{"compound": "chalcopyrite MgSnAs2", "space_group": "I-42d", "method": "r²SCAN", "V/N [Å^3/atom]": 27.6}
{"compound": "MgBeSe2", "space_group": "Pna2_1", "method": "r²SCAN+rVV10", "total magnetic moment per atom [μB/atom]": 0.00}
{"compound": "CaMgSe2", "space_group": "R-3m", "method": "the study of doping limits (r²SCAN, against HSE06's band edges)", "p-type doping limit above the VBM [eV]": -0.26, "n-type dopability limit below the conduction-band minimum (CBM) [eV]": 0.43, "larger of the n-type and p-type doping limits [eV]": 0.43}
{"compound": "Sr7Sn23Sb2O32", "space_group": "P1", "method": "HSEsol", "formation energy [eV per atom]": -1.63}
{"compound": "Ba3Ge2Si2Te", "space_group": "I-42m", "method": "r²SCAN+rVV10", "modulus of rigidity (G) [GPa]": 17, "elastic modulus [GPa]": 45}
{"compound": "Na4CaOs3O12", "space_group": "P-6", "method": "r²SCAN", "formation energy [eV per atom]": -1.62}
{"compound": "ZnAl31As31Po", "space_group": "Cm", "system": "(100)-oriented surface", "method": "r²SCAN", "surface energy [J m-2]": 0.82}
{"compound": "Th2SiC", "space_group": "R-3m", "system": "(01-18)-oriented surface", "method": "r²SCAN+rVV10", "work function φ [eV]": 2.86}
{"compound": "PdRuIr2Te8", "space_group": "P-1", "method": "r²SCAN+rVV10", "modulus of rigidity (G) [GPa]": 48, "elastic modulus [GPa]": 123}
{"compound": "Cu3Pt2RhTe6", "space_group": "P-31m", "method": "r²SCAN+D4", "V/N [Å^3/atom]": 21.4}
{"compound": "β-LuBO3", "system": "(10-17)-oriented surface", "method": "r²SCAN", "surface energy [J m-2]": 1.20}
{"compound": "CrN2", "space_group": "P6_3/mmc", "system": "(11-23)-oriented surface, nonmagnetic calculation", "method": "r²SCAN", "surface energy [J m-2]": 2.92}
{"compound": "Pd2ZnPb2", "space_group": "Cmce", "method": "r²SCAN+rVV10", "total magnetic moment per atom [μB/atom]": 0.00}
{"compound": "LuGeO3", "space_group": "P41212", "method": "r²SCAN", "modulus of rigidity (G) [GPa]": 69, "elastic modulus [GPa]": 180}
{"compound": "TlMn7O12", "space_group": "Im-3", "method": "r²SCAN", "calculated E_gap [eV]": 0.00}
{"compound": "Ba2PbTiO6", "space_group": "Fm-3m", "system": "(331)-oriented surface", "method": "r²SCAN+rVV10", "surface energy [J m-2]": 1.26}
{"compound": "AlW(PO4)3", "space_group": "R-3", "method": "r²SCAN", "V/N [Å^3/atom]": 12.9}
{"compound": "Ho2Ge2O7 pyrochlore", "method": "r²SCAN", "B0 [GPa]": 223}
{"compound": "Mo3Al2B12", "space_group": "Cmmm", "system": "neutral V_Al", "method": "r²SCAN", "vacancy-induced change in total magnetic moment [μ_B]": 0.00}
{"compound": "Mn3SnGe2", "space_group": "P6/mmm", "method": "r²SCAN", "formation energy [eV per atom]": -0.07}
{"compound": "Bi4Si3Se12", "space_group": "I-43d", "method": "HSE06", "calculated E_gap [eV]": 1.83}
{"compound": "CaTbScO4", "space_group": "P2_12_12_1", "method": "HSE06", "remark": "4f levels left out", "calculated direct gap Eg^dir [eV]": 6.09, "calculated Eg (with SOC) [eV]": 6.06}
{"compound": "NaSrScMoO6", "space_group": "Pc", "method": "HSE06", "calculated E_gap [eV]": 3.24}
{"compound": "NaNi17CuIn36Sn5", "space_group": "P1", "method": "r²SCAN", "V/N [Å^3/atom]": 19.5}